First-principles data

Crystal  Space group  System  Functional  Remark  Result
CuAu-I ordered InGaAs2  -  vacancy–Be defect pair (V_As–Be_Ga), atomically ordered alloy, global-minimum geometry for each charge state q  DD-r2SCAN  not checked against measurements  Ω_rel for q = +2 with EF at the valence-band maximum 12.4 Å³; relaxation volume ΔV_rel of the +2 charge state, Fermi energy at the conduction band edge 44.3 Å³; formation energy shift per percent of tensile biaxial (001) strain, q = +2, at EF = EV -126 meV/%; formation energy change per unit tensile strain under uniaxial stress along [100] (tetragonal axes), lowest value over orientations, q = +2, EF at the valence band maximum -103 meV/%; maximum strain derivative of the defect formation energy over orientations, uniaxial tension along [100] of the tetragonal cell, charge state +2, Fermi level at the VBM -20 meV/%
InP  -  P–N defect pair (P_In–N_P), minimum-energy configuration at every charge state  DD-r2SCAN  -  relaxation volume ΔV_rel of the 0 charge state -27.2 Å³; strain derivative of the formation energy in charge state 0 under tensile biaxial strain in the (001) plane 110 meV/%; strain derivative of the defect formation energy for uniaxial stress along [110] (tensile strain positive), charge state 0, minimum over defect orientations -11 meV/%; dE_f/dε for uniaxial stress ∥ [110] (ε > 0 in tension, q = 0, max. over orientations) 119 meV/%
sapphire (Al2O3)  -  La–Ga defect pair (La_Al–Ga_Al), minimum-energy configuration at every charge state  HSE06  not checked against measurements  Ω_rel for q = -2 with EF at the valence-band maximum 32.2 Å³; relaxation volume ΔV_rel of the -2 charge state, Fermi energy at the conduction band edge 15.8 Å³; formation energy shift per percent of tensile biaxial (001) strain, q = -2, at EF = EV -1260 meV/%; dE_f/dε for uniaxial stress ∥ [100] (ε > 0 in tension, q = -2, EF = E_VBM, min. over orientations) -495 meV/%; strain coefficient of the formation energy (tension positive) for uniaxial loading along [100] with free lateral relaxation, most positive over orientations, charge -2, Fermi level at EV -384 meV/%
monoclinic HfO2  #14  S–Ba defect pair (S_O–Ba_Hf), minimum-energy configuration at every charge state  DD-r2SCAN  not checked against measurements  Ω_rel for q = +2 with EF at the valence-band maximum 19.8 Å³; relaxation volume ΔV_rel of the +2 charge state, Fermi energy at the conduction band edge 22.3 Å³; formation energy shift per percent of tensile biaxial (001) strain, q = +2, at EF = EV -448 meV/%; formation energy strain slope, uniaxial tension ∥ [100], q = +2, EF − E_VBM = 0 -114 meV/%
diamond cubic Si  Fd-3m  Al on Si's site next to Pt on Si's site, in its lowest form at each charge  r²SCAN  -  relaxation volume ΔV_rel of the 0 charge state 3.3 Å³; min. slope of formation energy vs. (001) biaxial tensile strain across orientational variants of the defect, charge 0 -63 meV/%; upper bound over defect orientations of the formation energy change per unit tensile biaxial strain in the (001) plane, defect charge 0 -6 meV/%; strain derivative of the defect formation energy for uniaxial stress along [110] (tensile strain positive), charge state 0, minimum over defect orientations -82 meV/%; dE_f/dε for uniaxial stress ∥ [110] (ε > 0 in tension, q = 0, max. over orientations) 22 meV/%
GaN  -  Sn–Mn defect pair (Sn_Ga–Mn_Ga), minimum-energy configuration at every charge state  DD-r2SCAN  the pair may not be bound; not checked against measurements  Ω_rel for q = +2 with EF at the valence-band maximum 7.3 Å³; relaxation volume ΔV_rel of the +2 charge state, Fermi energy at the conduction band edge 19.4 Å³; formation energy shift per percent of tensile biaxial (001) strain, q = +2, at EF = EV -234 meV/%; dE_f/dε for uniaxial stress ∥ [100] (ε > 0 in tension, q = +2, EF = E_VBM, min. over orientations) -105 meV/%; strain coefficient of the formation energy (tension positive) for uniaxial loading along [100] with free lateral relaxation, most positive over orientations, charge +2, Fermi level at EV -50 meV/%
cubic BN  -  C–Be defect pair (C_N–Be_B), minimum-energy configuration at every charge state  DD-r2SCAN  not checked against measurements  Ω_rel for q = -1 with EF at the valence-band maximum 4.8 Å³; relaxation volume ΔV_rel of the -1 charge state, Fermi energy at the conduction band edge 4.2 Å³; formation energy shift per percent of tensile biaxial (001) strain, q = -1, at EF = EV -194 meV/%; dE_f/dε for uniaxial stress ∥ [110] (ε > 0 in tension, q = -1, EF = E_VBM, min. over orientations) -120 meV/%; strain coefficient of the formation energy (tension positive) for uniaxial loading along [110] with free lateral relaxation, most positive over orientations, charge -1, Fermi level at EV -76 meV/%
β-Ga2O3  -  Ga–N defect pair (Ga_i–N_O), minimum-energy configuration at every charge state  HSE06  not checked against measurements  relaxation volume ΔV_rel of the 0 charge state 21.9 Å³; strain derivative of the formation energy in charge state 0 under tensile biaxial strain in the (001) plane -278 meV/%; dE_f/dε (uniaxial stress ∥ [100], tensile ε > 0, q = 0) -66 meV/%
rhombohedral LaAlO3  -  Ca–Ca defect pair (Ca_La–Ca_La), minimum-energy configuration at every charge state  HSEsol  rough, as the host's stress is far from linear; not checked against measurements  Ω_rel for q = +1 with EF at the valence-band maximum -3.2 Å³; relaxation volume ΔV_rel of the +1 charge state, Fermi energy at the conduction band edge -5.0 Å³
sinoite (Si2N2O)  -  H–Al defect pair (H_i–Al_Si), minimum-energy configuration at every charge state  r²SCAN  not checked against measurements  relaxation volume ΔV_rel of the 0 charge state 4.3 Å³; strain derivative of the formation energy in charge state 0 under tensile biaxial strain in the (001) plane -61 meV/%; dE_f/dε (uniaxial stress ∥ [100], tensile ε > 0, q = 0) -31 meV/%
zinc-blende GaAs  F-43m  Ga on As's site next to N on As's site, in its lowest form at each charge  HSE06  -  Ω_rel for q = -1 with EF at the valence-band maximum -25.3 Å³; relaxation volume ΔV_rel of the -1 charge state, Fermi energy at the conduction band edge -44.2 Å³; (dE_f/dε_∥)_min over orientations, (001) biaxial strain, tension positive, q = -1, EF = E_VBM 86 meV/%; (dE_f/dε_∥)_max over orientations, (001) biaxial strain, tension positive, q = -1, EF = E_VBM 153 meV/%; dE_f/dε for uniaxial stress ∥ [110] (ε > 0 in tension, q = -1, EF = E_VBM, min. over orientations) 37 meV/%; strain coefficient of the formation energy (tension positive) for uniaxial loading along [110] with free lateral relaxation, most positive over orientations, charge -1, Fermi level at EV 76 meV/%